First-principles data

| crystal | case | functional | remark | log10(k$_{max}$ / s⁻¹) at 300 °C in 100 Pa N$_2$, with k$_{max}$ an upper bound on the rate constant |
|---|---|---|---|---|
| gas-phase reaction Al(acac)Cl2 → Al(acac)Cl + Cl | acac: acetylacetonate | a collision-limit estimate on PBE0-D3(BJ) with Lindemann falloff | not checked against measurements | -29.7 |